## Ru<sub>9</sub>WNbTa (P3m1)
DFT-PBEsol results
ρ<sub>calc</sub>: 13.35 g/cm3
mean distance to the closest neighbouring atom: 2.696 Å
cell parameter a: 5.432 Å
length of lattice vector c: 6.655 Å
mean Nb–neighbor distance (12 nearest neighbors): 2.723 Å
mean W–neighbor distance (12 nearest neighbors): 2.702 Å